r2SCAN+rVV10//rev-vdW-DF2 predicts that solid Pb(C6H12NS2)2 (C6H12NS2 has SMILES CCN(C(=S)[S-])C(C)C) (molecular solid crystallizing in C2/c, primitive cell containing 2 formula units) (remark: the same calculation in rev-vdW-DF2 missed its lab check on differences between like compounds) has a ΔH_subl at T = 298 K of 172.1 kJ mol⁻¹.

r2SCAN+rVV10 predicts that one Ne atom in a-MgSiO₃ (at one cell's bottleneck, in a ring of 3 Mg, 3 Si and 6 O atoms, centred 1.6 Å from the nearest atom of the undisturbed glass, closest contact Ne to Mg 2.13 Å, at the transition state) (remark: a learned potential made the glass) has an atoms-in-molecules (AIM) charge on neon of -0.05 e, a largest shift in position of a host atom of 0.62 Å and a ΔE_strain of the amorphous host of 0.90 eV.

harmonic transition-state theory on rev-vdW-DF2 predicts that the reaction NiO(tmeda)* → NiO* + tmeda* on Ni(111) (tmeda: tetramethylethylenediamine) (remark: this method missed its lab check on barriers; the saddle has no imaginary mode on a rigid slab; DFT didn't follow the whole path) has a log10(k1/s⁻¹), forward step, T = 200 °C of -2.6, a log10(k1/s⁻¹), forward step, T = 300 °C of 0.2, a log10(k1/s⁻¹), forward step, T = 400 °C of 2.2 and a lg(k_rev/s⁻¹) at 300 °C, site-normalised, unit coverages of 10.2.

r2SCAN ΔSCF on HSE06 geometries predicts that an In atom (bonded to 6 O at 2.09 to 2.41 Å; 3.0 Å from the defect's centre; 2.0 Å into the amorphous InGa3Zn2O8 from the interface) at a Ga vacancy with added H (charge -2; 3.0 Å into the amorphous InGa3Zn2O8 from the interface) in a stack of a-HfO₂/a-InGa₃Zn₂O₈ stack (remark: atoms' shifts narrowly missed their lab check; one small model of the interface; includes a wider rearrangement of the stack; an unsure alignment) has an In 3d chemical shift relative to the same atom in the absence of the defect of -0.45 eV.

PW6B95-D3(BJ)//ωB97X-D3(BJ) predicts that the reactant complex of the gas-phase abstraction Ni(tmeda)Cl2 + F → Ni(CH3N(CH3)CH2CHN(CH3)CH3)Cl2 + HF (doublet; tmeda: tetramethylethylenediamine) (remark: not checked against measurements; spin-contaminated) has a H(298 K) − ΣH(free reactants, 298 K) of -198.7 kJ mol⁻¹.

r²SCAN predicts that an In atom (bonded to 5 O; 3.86 Å from the defect) at interstitial H (charge +1; as a hydroxyl; nearest metals Zn at 2.4 Å, Zn at 2.4 Å, Zn at 2.6 Å, Ga at 2.8 Å and Zn at 2.8 Å) in amorphous mixed oxide of indium, gallium and zinc in the atomic proportions 1:3:6 (remark: not checked against measurements; a learned potential made the glass; includes a lasting rearrangement of the glass; without the cell's charged background, about 0.2 eV higher per unit of positive charge; with the core hole its sign may differ) has an initial-state ΔBE(In 1s) vs. the In mean in the defect-free film of 0.26 eV and a change in the atom's initial-state In 1s binding energy on introducing the defect of 0.18 eV.

r²SCAN gives tetragonal (P42/nmc) ZrO2 with Gd on 12.5% of the cation sites and compensating vacancies on 3.12% of the O sites (clamped to the polar phase's (111) plane at -2% biaxial strain, in its own lowest orientation, one quasi-random Zr28Gd4O62 cell) (remark: the same calculation in r2SCAN+rVV10 missed its lab check) an energy relative to the antipolar Pbca film of -44.2 meV per formula unit.

r2SCAN on HSE06 geometries gives the F(O)–Mg(Hf) pair in m-HfO₂ (defect charge 0, S = 1/2, O position (3 × Hf, d_avg = 2.08 Å), ~C1 point symmetry) (remark: this charge is never the stable one) a spin population summed over all F atoms of 0.00 electrons, a spin population summed over all Hf atoms of -0.03 electrons, a spin population summed over all Mg atoms of 0.00 electrons and a spin population summed over all O atoms of 1.03 electrons.

r²SCAN gives a Ga atom (with a share of the trapped electrons; neighbours O at 1.91, 1.91 and 1.93 Å; nearest metal Zn at 2.56 Å; 1.54 Å from the defect) at an O vacancy (charge 0; the missing O was bonded to 1 Ga and 2 Zn; nearest metals Ga at 1.5 Å, Zn at 1.7 Å, Zn at 2.2 Å, Zn at 3.1 Å and Zn at 3.2 Å) in amorphous mixed oxide of indium, gallium and zinc in the atomic proportions 1:1:4 (remark: not checked against measurements; a learned potential made the glass; with the core hole its sign may differ) an initial-state ΔBE(Ga 1s) vs. the Ga mean in the defect-free film of 0.29 eV and a change in the atom's initial-state Ga 1s binding energy on introducing the defect of 0.13 eV.

rev-vdW-DF2 with spin-orbit coupling predicts that a 4-layer stack of MoSi2N4 in AbBcBbA CaAbAaC AbBcBbA BcCaCcB stacking (stacking listed bottom to top, anions in uppercase) (remark: not checked against measurements) has a ΔV (electrostatic potential averaged over atomic sites, layer 2 − layer 1, counted from the bottom) of -129.6 mV, a ΔV (electrostatic potential averaged over atomic sites, layer 3 − layer 2, counted from the bottom) of 134.0 mV and a ΔV (electrostatic potential averaged over atomic sites, layer 4 − layer 3, counted from the bottom) of 132.7 mV.

RPBE//r2SCAN+rVV10 predicts that the etch step (*Ge)2(*GeBr)GeBr + Br(g) → Ge-Br-Ge, with the radical bridging the two atoms whose bond has parted (Br• breaking the Ge-Ge dimer bond) on Ge(100)-(2×1) surface with every surface dimer terminated by one Br per atom (surface unit cell of 1.28 nm²) (remark: not checked against measurements; its electronic state is in doubt; without the halogen atom's spin-orbit coupling) has an initial-state adsorption energy E_ads (negative values indicate binding) of 0.28 eV.

r2SCAN + harmonic transition-state theory predicts that diffusion of interstitial carbon in Hf (P6₃/mmc) (approximately isotropic, value for the fastest direction, CH₄ and H₂ at 1 bar each, hypothetical dilute solid solution with no compound phases) (remark: this method missed its lab check on diffusivities; beyond the dilute limit, so only a formal value) has a log₁₀[Φ/(atoms m⁻¹ s⁻¹)] at 100 °C of 5.5, a log₁₀[Φ/(atoms m⁻¹ s⁻¹)] at 400 °C of 15.7 and a log₁₀[Φ/(atoms m⁻¹ s⁻¹)] at 800 °C of 20.6.

DD-RSH-CAM gives Ru on Al's site in rhombohedral LaAlO3 (R-3c) a FWHM at 300 K of the luminescence from electron capture by a centre of charge +1 of 0.72 eV.

transition-state theory on HSE06-D3(BJ)//r2SCAN+rVV10 gives the etch step (*Si)(*SiH)2Si• + CH3Cl(g) → (*Si)(*SiH)2SiCl + CH3(g) (the dangling bond taking Cl from CH3Cl) on Si(110), with one H on each top Si atom (1.25 nm² cell) (remark: this method missed its lab check on barriers; semilocal DFT tends to lower or remove radicals' barriers) a base-10 logarithm of the reaction rate in s⁻¹ per unoccupied site, starting from the gaseous reactant at 1 Torr and 25 °C of -0.2, a base-10 logarithm of the reaction rate in s⁻¹ per unoccupied site, starting from the gaseous reactant at 1 Torr and 250 °C of 1.3, a base-10 logarithm of the reaction rate in s⁻¹ per unoccupied site, starting from the gaseous reactant at 1 Torr and 600 °C of 2.3, a base-10 logarithm of the first-order rate constant in s⁻¹ for reaction of the adsorbed reactant at 25 °C of 5.9 and a base-10 logarithm of the first-order rate constant in s⁻¹ for reaction of the adsorbed reactant at 250 °C of 8.6.

r2SCAN with a full core hole gives an O atom (neighbours Ga at 1.80 Å (which has 4 O), Ga at 1.83 Å (4 O), Zn at 1.94 Å (4 O)) in amorphous mixed oxide of indium, gallium and zinc in the atomic proportions 1:2:1 (pristine, quenched model 5, 1 eV broadening, energies calibrated against the measured ZnO peak) (remark: not checked against measurements; a learned potential made the glass) an O K-edge XAS peak cross-section (1st of 2 peaks) of 1.11 Mb and an O K-edge XAS intensity at the top of peak 2 of 2 (as a cross section) of 0.54 Mb.

r²SCAN gives a Ga atom (bonded to 5 O; 3.67 Å from the defect) at an O vacancy (charge +2; the missing O was bonded to 2 Ga and 1 Zn; nearest metals Ga at 2.0 Å, Ga at 2.3 Å, Zn at 2.5 Å, Ga at 3.1 Å and Ga at 3.4 Å) in non-crystalline Ga-Zn oxide of metal composition Ga:Zn = 2:1 (remark: such values missed their lab check; a learned potential made the glass; includes a lasting rearrangement of the glass) a C_Q(⁷¹Ga) of -11.0 MHz and an electric-field-gradient (EFG) asymmetry η of 0.41.